Simulation summary

[LDA] RuPdGa2 intermetallic in No. 123, (1 1 0) facet, t_film = 4.3 Å (remark: doubtful): electronic density of states near the Fermi level (within about 0.2 eV) = 0.876 states/eV per atom
[TASK] CaCoSb2 (calcium cobalt antimonide), (101) thin film, thickness ≈ 8 Å, indices referred to the ordered cell, Sn substituted for the outermost Sb: electronic density of states near the Fermi level (within about 0.2 eV) = 0.454 states/eV per atom
[r²SCAN+SOC] La4RhPd intermetallic in No. 124, (1 0 1) facet, t_film = 9.5 Å: electronic density of states near the Fermi level (within about 0.2 eV) = 0.991 states/eV per atom
[r²SCAN+SOC] BaZn2Al in R-3m: electronic density of states near the Fermi level (within about 0.2 eV) = 0.601 states/eV per atom, average Fermi velocity = 5.262 10⁵ m/s
[HSE06] SrRuIrSi2 in I-4m2: electronic density of states near the Fermi level (within about 0.2 eV) = 0.345 states/eV per atom
[HSE06] SrAg4 intermetallic in No. 139, (1 0 0) facet, t_film = 8.6 Å (remark: doubtful): electronic density of states near the Fermi level (within about 0.2 eV) = 0.323 states/eV per atom
[HSE06] MgZrRuRh intermetallic in No. 216, (1 1 0) facet, t_film = 4.5 Å: electronic density of states near the Fermi level (within about 0.2 eV) = 0.579 states/eV per atom
[r2SCAN] YIrSi3 (yttrium iridium silicide) in No. 107: electronic density of states near the Fermi level (within about 0.2 eV) = 0.259 states/eV per atom
[LDA] SrPdCuGe2 (strontium palladium copper germanide) in No. 119, (1 0 0) facet, t_film = 4.3 Å: electronic density of states near the Fermi level (within about 0.2 eV) = 0.500 states/eV per atom
[r2SCAN] TiTa intermetallic in No. 123: electronic density of states near the Fermi level (within about 0.2 eV) = 1.688 states/eV per atom
[PBEsol] HfPd2Cu in Pmmn, (100) surface, 4.5 Å film: electronic density of states near the Fermi level (within about 0.2 eV) = 0.462 states/eV per atom
[HSE06] Ta4W5 intermetallic in No. 139, (1 0 1) facet, t_film = 6.1 Å: electronic density of states near the Fermi level (within about 0.2 eV) = 0.567 states/eV per atom
[PBEsol] HfAu5 in C2/m, (100) surface, 13.2 Å film: electronic density of states near the Fermi level (within about 0.2 eV) = 0.479 states/eV per atom
[PBEsol] V5Si (vanadium silicide) in No. 65, (0 1 0) facet, t_film = 18.3 Å: electronic density of states near the Fermi level (within about 0.2 eV) = 1.112 states/eV per atom
[r2SCAN] LaPt intermetallic in No. 225, (1 1 0) facet, t_film = 4.2 Å: electronic density of states near the Fermi level (within about 0.2 eV) = 0.924 states/eV per atom
[HSE06] Ca2Rh6B (calcium rhodium boride) in No. 225, (1 1 1) facet, t_film = 4.7 Å: electronic density of states near the Fermi level (within about 0.2 eV) = 0.801 states/eV per atom
[r2SCAN] Ta4Mo5 intermetallic in No. 139: electronic density of states near the Fermi level (within about 0.2 eV) = 0.582 states/eV per atom
[r2SCAN] Cu2Al5 in I4/mmm, (110) surface, 9.9 Å film: electronic density of states near the Fermi level (within about 0.2 eV) = 0.377 states/eV per atom
[HSE06] RuRh intermetallic in No. 164, (10-11) facet, t_film = 9.0 Å: electronic density of states near the Fermi level (within about 0.2 eV) = 0.909 states/eV per atom
[LDA] YSc2Te4 in C2/m, (001) surface, 19.2 Å film: electronic density of states near the Fermi level (within about 0.2 eV) = 0.549 states/eV per atom
[rev-vdW-DF2] 1T-TaS2: electronic density of states near the Fermi level (within about 0.2 eV) = 0.501 states/eV per atom, average Fermi velocity = 5.249 10⁵ m/s
[HSE06] TiRh5Zn2 intermetallic in No. 139, (1 0 0) facet, t_film = 3.9 Å: electronic density of states near the Fermi level (within about 0.2 eV) = 0.630 states/eV per atom
[r²SCAN+D3(BJ)] Y3AgZn2 intermetallic in No. 123, (1 1 0) facet, t_film = 10.0 Å: electronic density of states near the Fermi level (within about 0.2 eV) = 0.867 states/eV per atom
[HSE06] TiCo2NiSi2 (titanium cobalt nickel silicide) in No. 11, (0 1 0) facet, t_film = 5.4 Å: electronic density of states near the Fermi level (within about 0.2 eV) = 0.379 states/eV per atom